Simulation summary

crystal; space group; system; method; remark; result
NbVMo6; Amm2; Hf_Nb center, site fraction 1/4; HSE12s; -; density of states within about 0.4 eV of the Fermi level 0.427 states/eV per atom
chrome carbide (Cr3C2); Cmcm; vanadium dopant on a Cr site (site 1 of 2), site fraction 1/18; HSE06; doubtful: it includes the strain energy of another functional's geometry; substitution energy -1.88 eV
La3TiPd12; P4/mmm; neutral Pd vacancy (site 1 of 5), 32-atom cell, from the pure elements; r2SCAN; -; formation energy 1.35 eV
Nb2PtNi; P4/mmm; Al substituting for Ni, 1 in 8; HSE06; -; substitution energy -0.74 eV
ordered Mg0.4Cd0.6S0.2Te0.8; R3m; -; rSCAN; doubtful: it includes the strain energy of another functional's geometry; formation energy -0.80 eV/atom
Hf2VSnS8; P2/m; neutral Hf vacancy, 36-atom cell, from the pure elements; r2SCAN; doubtful: it includes the strain energy of another functional's geometry; formation energy 8.19 eV
VRuIrGa; F-43m; (110) surface, 6.4 Å film; PBEsol; -; work function 4.81 eV
ZrNbMoN3; P-3m1; In_Mo center, site fraction 1/8; r2SCAN+D3(BJ); -; substitution energy 2.23 eV